Computed values

| Formula | Space group | System | Theory | Remark | Result |
|---|---|---|---|---|---|
| B33 ZrAl | - | r2SCAN structure, axes a < c < b | r²SCAN + Boltzmann transport with a constant mean free path | this method missed its lab check; so anisotropic that a polycrystal's value can lie far from the mean | apparent carrier conc. n<sub>Hall</sub> at 295 K (from magnitude of avg. R<sub>H</sub>) 1.27 ×10²² cm⁻³; ratio of Hall mobility to mean free path (in nm) at 295 K 3.77 cm²/(V s) |
| molybdenum monophosphide | No. 187 | free-standing 1.13 nm thick (11-20) film, 7 atomic layers | PBEsol on rescaled r²SCAN geometries | not checked against measurements | energy ΔE above the bulk crystalline phase (T = 0 K) 0.431 eV/atom; (E − E<sub>bulk</sub>)/A at 0 K (A the nominal surface area) 2.75 J/m^2 |
| NiAl (CsCl prototype) with Ni replaced by Al at the Σ5 [001](310) STGB | - | 1.29 solute atoms per nm² | PBEsol | not checked against measurements | segregation energy at the most favourable site relative to the corresponding bulk NiAl site, negative if bound -1.00 eV |
| F-for-O substitution in amorphous In-Zn oxide with 5 In to every 1 Zn | - | at an O site originally bonded to Zn at 2.07 Å, In at 2.16 Å, In at 2.19 Å, In at 2.33 Å, Fermi level at the conduction band minimum, against ½F2 and ½O2 | DD-PBE0 | a learned potential made the glass; not checked against measurements; one site in one model; includes a lasting rearrangement of the glass | E^f (q = -1) 0.64 eV |
| monoclinic hafnium dioxide | - | Cd at the Hf position, net spin 0 μB at charge 0 and 1 μB at charge -1 | r2SCAN | one charge is never the lowest (negative U); one vibration describes it poorly; such values missed their lab check | effective phonon energy at charge 0, 0/-1 configuration coordinate 68 meV; S<sub>HR</sub> in charge state -1, from the geometry of charge state 0 160; effective phonon energy at charge -1, 0/-1 configuration coordinate 23 meV |
| the reaction N(CH3)3* → CH3N(CH2)CH3* + H* on Ru(0001) | - | - | optB88-vdW//rev-vdW-DF2 | the same calculation in rev-vdW-DF2 missed its lab check | transition-state energy relative to the adsorbed reactant 0.75 eV; apparent activation barrier, referenced to the gas-phase reactant -0.61 eV |
| N on O's site in amorphous Ga2O3 | - | mean over sites, Fermi level at the conduction band minimum, against ½N2 and ½O2 | HSE06 | a learned potential made the glass; not checked against measurements, and a related check on crystals missed | E^f (q = +1) 6.31 eV; E^f (q = -1) 3.17 eV |
| clean TiN(100) | - | tricarbonyl(trimethylenemethane)ruthenium adsorbed on a full inhibitor layer of methanethiol (bound by MeSH → CH3S* + ½ H2; 6.2 per nm²), 1.78 nm² cell, gas at 10 Pa | transition-state theory on optB88-vdW//r²SCAN+rVV10 | not checked against measurements; with estimated vibrations | log10 of the fractional coverage of physisorbed or chemisorbed intact molecules in equilibrium with the gas at 250 °C, not counting reactions -9.0 |
| gas-phase dissociation ZrF(NMe2) → Zr(NMe2) + F | - | - | B2GP-PLYP-D3(BJ)//ωB97X-D3(BJ) | not checked against measurements; a ground state's spin is unsure | BDE at 0 K 6.68 eV |
| clean RuAl(110) | - | Si atom (bonded to N and 3 C) of intact adsorbed SiMe3(NMe2), coverage 1.00 per nm² | PBEsol ΔSCF on r²SCAN+rVV10 geometries | its lab check passed, but had no case like this; the hole is probably overscreened in this small cell | silicon 2p3/2 electron binding energy below the Fermi level after calibration against a single experimental peak 101.07 eV |
| elementary step CN* → C* + N* on Ti<sub>5</sub>Si<sub>3</sub>(0001) (Si/Ti-terminated) | - | - | harmonic transition-state theory on r²SCAN+rVV10//rev-vdW-DF2 | the same calculation in rev-vdW-DF2 missed its lab check on barriers; run without spin, with rev-vdW-DF2's change with spin added; the program warned about an electronic state; a lower minimum than the products' lies just after the saddle | log10 of the backward rate constant in site⁻¹ s⁻¹ at 300 °C and unit coverages -13.9 |
| Ir | Fm-3m | Ag migration by the vacancy mechanism, on Ir's site, paired with a vacancy of Ir | PBEsol on r²SCAN geometries | not checked against measurements | E<sub>m</sub> (3D) 2.70 eV; highest saddle-point energy for solute jumps, relative to the most stable solute–vacancy pair 1.18 eV; solute–vacancy binding energy (positive = attractive) 0.19 eV |